crystal	space group	theory	remark	result
orthorhombic TlCdMoF₇	Cmcm, No. 63	r²SCAN+U shifted to the HSE06 gap	-	refractive index n along [100] at λ = 589 nm 1.72; n (E ∥ b, λ = 589 nm) 1.73; refractive index n in the crystallographic c direction at λ = 589 nm 1.69
tetragonal Ta₈N	P4₂/mnm, No. 136	DFT (r2SCAN)	metallic, and in good metals electrons carry most of the heat	B/G ratio 2.75; vl 4.54 km/s; vt 2.25 km/s; average acoustic velocity 2.52 km/s; Debye characteristic temperature 294 K; lower limit of lattice thermal conductivity 0.77 W/(m·K)
hexagonal NbWRh₆	P-6m2, No. 187	DFT (r2SCAN)	-	R at λ = 450 nm 69 %; R at λ = 550 nm 63 %; R at λ = 633 nm 62 %; R at λ = 650 nm 62 %
Sr5In2Bi	I4/mcm	DFT (r2SCAN)	-	formation energy per atom -0.7 eV atom⁻¹
orthorhombic ScMgCu₁₀	Pmmm, No. 47	DFT (r2SCAN)	-	Mg NQCC (absolute value) 7.98 MHz; highest Mg NQR frequency 2.39 MHz
trigonal ordered Cs₁.₅Na₀.₅CO₃	P-3m1, No. 164	hybrid DFT (HSE06)	-	calculated band gap Eg 5.1 eV
tetragonal K₃MoH₈	I-42m, No. 121	hybrid DFT (HSE06)	-	max. abs. magnetic moment per Mo atom (within atomic spheres) 0.39 μB
tetragonal ordered Zr₀.₅Ti₀.₅Ga	P4/mmm, No. 123	DFT (r2SCAN)	-	net magnetization 0.0 μB/atom
orthorhombic Sr₅Sb₂O₂	Ima2, No. 46	r²SCAN+rVV10	-	Sb 5s orbital occupancy per atom 1.8; Sb 5s-band center vs. VBM (occupied states) -7.92 eV; Sb 5p orbital occupancy per atom 5.0; Sb 5p-band center vs. VBM (occupied states) -1.03 eV; O 2p orbital occupancy per atom 5.4; O 2p-band center vs. VBM (occupied states) -2.66 eV
MnZrO3	P63cm	r²SCAN+U	-	manganese electric field gradient (Vzz) -3.20 ×10²¹ V/m²; (Vxx − Vyy)/Vzz at the Mn site 0.79; Mn NQCC (absolute value) 25.5 MHz; highest Mn NQR frequency 7.00 MHz
Ra2FeWO6	I4/mmm	r²SCAN+U	-	net magnetization 0.0 μB/atom
rhombohedral La₂CuRhO₆	R-3, No. 148	DFT (r2SCAN)	-	elastic constant C11 273 GPa; elastic constant C12 153 GPa; elastic constant C13 123 GPa; elastic constant C33 248 GPa; elastic constant C44 59.1 GPa; elastic constant C14 3.8 GPa
triclinic Cu₃Cr₂O₈	P-1, No. 2	r²SCAN+U	-	Cu 3d orbital occupancy per atom 9.2; Cu 3d-band center vs. VBM (occupied states) -4.36 eV; Cr 3d orbital occupancy per atom 3.9; Cr 3d-band center vs. VBM (occupied states) -5.02 eV; O 2p orbital occupancy per atom 4.9; O 2p-band center vs. VBM (occupied states) -4.50 eV
tetragonal BaPd₄Sn₄	I4/m, No. 87	DFT (r2SCAN)	-	modulus of rigidity (G) 24.4 GPa; Young's modulus E 66.8 GPa; Poisson ratio (ν) 0.37; ρ 7.94 g/cc; bulk modulus under hydrostatic loading 84.1 GPa; AU 2.8
orthorhombic Ag₂GaS₃	Imm2, No. 44	DFT (r2SCAN)	-	Im ε_inter at ħω = 3 eV 1.5; Im ε_inter at ħω = 5 eV 6.8
hexagonal YCo₆Sn₆	P6/mmm, No. 191	DFT (r2SCAN)	-	modulus of the Co atomic spin moment with SO coupling 1.41 μB